Calculated properties

[RPBE] Cu substituting for Si at the Σ5 (310)[001] symmetric tilt grain boundary in fluorite NiSi2, one solute atom per 0.92 nm² (remark: not checked against measurements): energy change on moving the solute from a substitutional site in bulk NiSi2 to the most stable segregation site = 0.25 eV